HSE gives the N–Al complex (N$_\text{O}$–Al$_\text{La}$) in hexagonal lanthanum oxide (P$\bar{3}$m1) (charge +2, spin 1/2, on the O site with 4 La at a mean 2.39 Å, about C1 symmetry, nucleus: O with 1 N at 1.37 Å and 5 La at 2.70 to 3.11 Å, 1.37 Å from the atom with the most spin) a net p spin on the atom (in its PAW sphere) of 0.199 electrons.
GGA-PBEsol predicts that perovskite CaTiO3 with 1 Zn for Ti and 1 O vacancy in 8 formula units (lowest arrangement found, stress-free, space group P1, pseudocubic axes a ≤ b ≤ c, single domain at 0 K and fixed strain) (remark: the same calculation in r2SCAN+rVV10 missed its lab check; the cell is polar, so this may be a frozen ferroelectric's response; r2SCAN+rVV10 overestimates undoped CaTiO3's permittivity) has a mean static permittivity of 146, a static permittivity along a of 117, a static permittivity along b of 179 and a static permittivity along c of 141.
DD-r2SCAN predicts that Cl on O's site in monoclinic ZrO2 (P21/c) (on the O site with 3 Zr neighbours at a mean 2.09 Å, net spin 0 μB at charge +3 and 1 μB at charge +2, in a metastable form at charge +2) (remark: it has rearranged away from the named sites; the same atoms are lower as another defect; one charge is never the lowest (negative U); one vibration describes it poorly; the host also self-traps holes; from an extrapolated curve; such barriers missed their lab check, and real ones can be far lower) has a Marcus capture barrier (hole capture at charge +2) of 0.39 eV.
ωB97X-D3(BJ) predicts that the gas-phase reaction Mo(cyclo[CH2CHCHCHCHCHCH])(CO)2 + Si(OH)(CH3)(OSiH3)2 → MoH(cyclo[CH2CHCHCHCHCHCH])(OSi(CH3)(OSiH3)2)(CO)2 (second reactant: a molecular model of a silanol beside a methyl; surface modeled: a low-k organosilicate) (remark: the path may end in a higher isomer of the product) has a reaction entropy at 298 K and 1 bar of -213.5 J/(mol K) and a zero-point contribution to the reaction enthalpy of -0.7 kJ/mol.
TASK predicts that a Ge dangling bond (backed by two Ge and one Si) with N in place of the Ge near the interface of SiO2 on relaxed Si0.25Ge0.75(001) (0.5 angstroms inside the Si$_{0.25}$Ge$_{0.75}$ from interface 2) (remark: one site in one model; shallow levels aren't counted) has a stable charge with the Fermi level at the VBM of Si0.25Ge0.75 of 0.00 e and a stable charge with the Fermi level at the CBM of Si0.25Ge0.75 of -2 e.
rev-vdW-DF2 predicts that the band of the rock of NH2 bonded to Si (2 modes per cell) at the reacting site after the step N-H* + Si(nPr)Cl3 → N-Si(nPr)Cl2* + HCl on β-Si3N4(0001) with 6.0 NH2 and 6.0 NH per nm² (1.5 nm² cell) (remark: such values missed their lab check in r2SCAN+rVV10; the product may have lower forms) has a harmonic wavenumber (intensity-weighted mean) of 871 cm-1.
HSE06 ΔSCF on r2SCAN geometries gives an O atom (neighbours Ga at 1.86 Å (which has 5 O), Ga at 1.88 Å (5 O), Zn at 1.94 Å (4 O), Zn at 2.45 Å (4 O); 2.51 Å from the defect) at interstitial H (charge -1; as H on metal; nearest metals Zn at 1.7 Å, Ga at 1.8 Å, Zn at 3.1 Å, Zn at 3.2 Å and Ga at 3.2 Å) in amorphous gallium-zinc oxide (1:1 Ga:Zn) (remark: not checked against measurements; a learned potential made the glass; usually not the lowest form at this charge; without the cell's charged background, about 0.2 eV higher per unit of positive charge) a core-level O 1s binding-energy shift (relative to its element's mean in the defect-free film) of -0.84 eV.
HISS predicts that the H–Si complex (H$_\text{i}$–Si$_\text{C}$) in cubic diamond (carbon) (M$_{tot}$ = 1 μ_B at q = 0, M$_{tot}$ = 0 μ_B at q = -1, metastable state at q = 0) (remark: the pair isn't bound at some charges; such values missed their lab check) has a vertical emission energy if radiative (electron capture at charge 0) of 1.83 eV, a vertical photoionization energy (electron release from charge -1) of 2.73 eV, a vertical emission energy if radiative (hole capture at charge -1) of 3.29 eV and a vertical photoionization energy (hole release from charge 0) of 4.19 eV.
r2SCAN+rVV10 predicts that the reaction OH* + H* → H2O(g) (recombinative desorption) at an adatom and the nearest rest atom (N-H and Al-OH) on otherwise H-terminated AlN(0001)-(2×2) with N adatoms (periodic surface cell, 1.00 nm²) (remark: the saddle may be that of another motion) has a Bader charge of the reacting Al atom at the transition state of 2.52 e, a Bader charge of the reacting N atom at the transition state of -2.33 e, a Bader charge of the reacting H atom at the transition state of 0.64 e and a Bader charge of the reacting O atom at the transition state of -1.35 e.
BEEF-vdW on rescaled rev-vdW-DF2 geometries predicts that Si in-diffusion at Al-terminated Al$_3$Ti(110) (Si coverage 1.4 atoms/nm², from the most stable surface site to the most stable subsurface site up to 2.15 Å deep) (remark: not checked against measurements; metastable, as a structure with a displaced host atom lies lower; a lower minimum on the outer side makes the barrier from there higher; the saddle leads to a state with a displaced host atom) has an overall barrier (without zero-point energy) of 1.62 eV.
r²SCAN gives an O atom (bonded to 2 Ga and 1 Zn; 2.70 Å from the defect) at an O vacancy holding one H (charge +1; as H on metal; the missing O was bonded to 1 Ga and 3 Zn; nearest metals Zn at 1.6 Å, Ga at 2.3 Å, Zn at 2.5 Å, Ga at 3.0 Å and Zn at 3.2 Å) in amorphous oxide with a metal composition of In:Ga:Zn = 1:3:6 (remark: not checked against measurements; a learned potential made the glass; without the cell's charged background, about 0.2 eV higher per unit of positive charge; with the core hole its sign may differ) an initial-state O 1s binding-energy shift (relative to its element's mean in the defect-free film) of 0.19 eV and an initial-state O 1s binding-energy shift (relative to the same atom without the defect) of -0.05 eV.
harmonic transition-state theory on rev-vdW-DF2 gives Si$_2$H$_6$* → SiH$_3$SiH$_2$* + H* on Ru(10$\bar{1}$5) precovered with 8.9 O/nm² (cell cross-section 1.35 nm^2) (remark: this method missed its lab check on clean surfaces' barriers; the search may have missed a lower arrangement of the layer; the barrier may be too low, as DFT didn't follow the whole path) a log10 of the reaction probability per collision from the gas (300 °C, if the layer doesn't block it) of 0.0.
GGA-PBEsol predicts that the band of the torsion of OH bonded to B (one mode per cell) at the reacting site before the step B-O-H* + HfCl4 → B-O-HfCl3* + HCl (earlier: BCl3 binds at O-H and loses Cl as HCl, then H2O replaces the grafted group's Cl with OH, releasing HCl (twice)) on α-cristobalite SiO2(101) with 4.9 single silanols per nm² (1.6 nm² cell) (remark: not checked against measurements; rough, from few k-points) has an infrared intensity (per cell, summed over both in-plane directions) of 89 km/mol.
GGA-PBEsol gives Zn,Mo-codoped polar orthorhombic ZrO$_2$ (Pca2₁) with 3.12% Zn and 3.12% Mo on the cation sites (mechanically free, single SQS configuration Zr$_{30}$ZnMoO$_{64}$, uniform polarization flip, spacer layers turn polar and polar layers turn into spacers) (remark: not checked against measurements) an energy of the reversed state relative to the start, with the dopants left in place of -0.9 meV per formula unit and a spontaneous polarization (half the charge switched along c) of 52.9 μC/cm².
r²SCAN gives a Ga atom (bonded to 4 O at 1.79 to 1.93 Å) (the higher in coupling of 2 such) in amorphous Ga$_2$O$_3$ (pristine structure from quench run 6) (remark: such values missed their lab check; a learned potential made the glass) a quadrupole coupling C_Q of ⁷¹Ga of 21.1 MHz and a field-gradient asymmetry η of 0.61.
GGA-PBEsol gives anatase-type TiO$_2$ doped with 1 Ti-site W and 2 O-site N per 16 formula units (stress-free Pm cell, most stable ordering found, in the frame of the ideal anatase cell with a ≤ b) (remark: the same calculation in PBEsol on the r2SCAN+rVV10 structure missed its lab check) an optical permittivity along a of 6.97, an optical permittivity along b of 7.25 and an optical permittivity along c of 6.47.
HSE gives La on Si's site near the interface of SiO2 on Si3N4 (1.8 Å into the amorphous SiO2 from interface 2, at a site bonded to 1 N + 3 O) (remark: one site in one model) a net spin moment (charge state -1) of 0.00 μB, a length of the La atom's shortest bond, to O (charge state -1) of 2.214 Å and an intrinsic atomic orbital (IAO) charge of the La atom (charge state -1) of 1.15 e.
r2SCAN+rVV10 with HSE06 band edges gives a vanadium-for-Al substitution in aluminum antimonide (remark: this method missed its lab check on levels) a zero phonon line (hole capture at charge -1) of 1.22 eV, a relaxation energy (hole capture at charge -1) of 0.15 eV, a mean phonon energy (hole capture at charge -1) of 23 meV, a lower bound on the Huang Rhys factor (hole capture at charge -1) of 6.4, a classical barrier to nonradiative capture (hole capture at charge -1) of 1.89 eV and an emission width at 300 K (hole capture at charge -1) of 0.21 eV.
LAK with a full core hole on r2SCAN geometries gives an O atom (neighbours Zn at 1.95 Å (which has 4 O), In at 2.16 Å (6 O), In at 2.18 Å (6 O), In at 2.24 Å (5 O)) in amorphous oxide with a metal composition of In:Ga:Zn = 2:1:1 (melt-quench model no. 6, without defects, 1 eV smearing, energy calibration from the experimental ZnO peak position) (remark: such values missed their lab check; a learned potential made the glass) an onset of the O K-edge absorption (where the cross-section reaches 0.25 Mb) of 531.81 eV, a centroid of the O K-edge absorption (over 528 to 548 eV) of 538.39 eV, a peak energy of the O K-edge absorption (1st of 4 peaks) of 533.2 eV, a peak energy of the O K-edge absorption (2nd of 4 peaks) of 536.6 eV, a peak energy of the O K-edge absorption (3rd of 4 peaks) of 540.4 eV and a peak energy of the O K-edge absorption (4th of 4 peaks) of 546.5 eV.
HSE06 on r2SCAN geometries gives Hg substituting for Zn at a c-type threading screw dislocation (TSD) in hexagonal zinc oxide (P6$_3$mc) (pure screw, b = [0001] along its own line, minimum-energy core found, single defect in a cell 10.4 Å long along the line) (remark: not checked against measurements) a most stable charge state (at the core, Fermi level at mid-gap) of 0.00 e, a most stable charge state (in the bulk, Fermi level at mid-gap) of 0.00 e, a transition level above the bulk valence band (+2/+1, at the core) of 0.48 eV and a transition level above the bulk valence band (+1/0, at the core) of 0.59 eV.
r2SCAN+rVV10 gives the band of the antisymmetric Ir-N stretch of NH2 bonded to two Ir (2 modes per cell) at the reacting site after the step N2H4 → NH2* + NH2* (N2H4 dissociates at its N-N bond) on bare Ir(111) (1.0 nm² cell) (remark: such values missed their lab check in r2SCAN+rVV10; the product may have lower forms) a harmonic wavenumber of the band's lowest mode of 386 cm-1 and a harmonic wavenumber of the band's highest mode of 398 cm-1.
r2SCAN+rVV10 predicts that an orthorhombic (Pca2_1) ZrO$_2$(111) ferroelectric capacitor with Ru(0001) electrodes at zero bias (6 cation planes thick, hcp Ru strained to fit the film, abrupt single-domain model, polarization counted from cubic fluorite, with 1/2 O removed and 1/2 F added for each outermost cation at its top interface, polarized toward the top interface) (remark: the same calculation in HSE06 missed its lab check) has an electron barrier (interface that the polarization points away from) of 1.59 eV, an electron barrier (interface that the polarization points toward) of 1.74 eV, a hole barrier (interface that the polarization points away from) of 2.76 eV and a hole barrier (interface that the polarization points toward) of 2.62 eV.
r2SCAN+rVV10 gives the NbOI$_2$-type NbOBr$_2$ monolayer (at +2% strain along the halogen-bridged axis with the other axis held, uniform polarization reversal at fixed lattice, s is the path length over all atoms) (remark: not checked against measurements) an energy relative to the start at s = 0.03 Å of 1.6 meV per 8-atom cell, an energy relative to the start at s = 0.08 Å of 9.1 meV per 8-atom cell, an energy relative to the start at s = 0.13 Å of 15.0 meV per 8-atom cell, an energy relative to the start at s = 0.18 Å of 9.9 meV per 8-atom cell and an energy relative to the start at s = 0.23 Å of 5.9 meV per 8-atom cell.
rev-vdW-DF2 gives SiH$_3$CH$_3$/(CH$_3$)$_3$CN-covered tetragonal MoSi$_2$(112) (Si-terminated, 2.4 (CH$_3$)$_3$CN/nm²) (cell cross-section 1.65 nm^2) (remark: this method missed its lab check on clean surfaces; the clean surface's cell may differ in width) a change in adsorption energy from the clean surface (positive if weaker) of 0.01 eV.